HSE06 run on Ba₂RuRhSn₂ intermetallic (P4̄m2, no. 115), at the lattice parameters of Ba₂RuRhGe₂ (remark: doubtful: it relaxed to a cell whose proportions differ from the given one's by over 8%) finished: DOS near E_F (about ±0.2 eV) = 0.747 states/eV per atom
WC run on strontium bismuth bromide (Sr₃BiBr₃) (Pm3̄m, no. 221) finished: lowest ω_opt(Γ) (< 0 if imaginary) = 36.62 cm^-1
PET-MAD-S 1.6+D3(BJ) (machine-learned potential) run on Cs2SrCaCl6 (Fm-3m) finished: bulk modulus K = 26 GPa
SevenNet-0 (machine-learned potential) run on Ag₂CuAsO₄ (P1, no. 1) finished: formation energy = -0.67 eV atom⁻¹
TPSS run on Rh6SnSb (Fm-3m) finished: formation energy = -0.29 eV atom⁻¹
PBEsol run on Hf₄AuC₂As (P6̄m2, no. 187) finished: DOS near E_F (about ±0.2 eV) = 0.446 states/eV per atom
PET-OMat-S (machine-learned potential) run on Ga4AsSb3 (P3m1) finished: average volume per atom = 28.5 Å³/atom
r2SCAN run on MgSnSSe (C2/m, no. 12) finished: formation energy = -0.93 eV atom⁻¹
r2SCAN run on sodium gallium indium chloride (NaGaIn₂Cl₆) (R3̄, no. 148) finished: volumetric mass density = 3.419 g/cm^3, avg. NN distance r_NN = 2.586 Å, unit-cell parameter a = 7.325 Å, c-axis length = 16.78 Å, ⟨d_NN⟩ (Ga site, 6-fold coordination) = 2.375 Å
HSE12s+SOC run on calcium lanthanum zirconium oxide (CaLaZr₂O₆) (R32, no. 155) finished: DOS near E_F (about ±0.2 eV) = 0.309 states/eV per atom
r2SCAN run on Au₃SbSe₄ (P4̄3m, no. 215) finished: formation energy = 0.15 eV atom⁻¹
LDA run on Ni3Ga2Al (P4/mmm) finished: average volume per atom = 11.5 Å³/atom
HSEsol+SOC run on InGa₂BP₄ (Cm, no. 8) finished: calculated band gap = 1.30 eV
r2SCAN run on W2VSi2Ge (Cmmm) finished: calculated band gap = 0.00 eV
PBEsol run on ScLa₂Ga₃ intermetallic (P4/mmm, no. 123) finished: volumetric mass density = 6.412 g/cm^3, avg. NN distance r_NN = 3.038 Å, unit-cell parameter a = 3.546 Å, c-axis length = 10.96 Å, ⟨d_NN⟩ (Sc site, 14-fold coordination) = 3.168 Å
r2SCAN run on Tl₂O₂ClI (Pmm2, no. 25) (remark: doubtful: the gap is so narrow that the bands may be crossed or inverted) finished: calculated minimum direct energy gap = 0.296 eV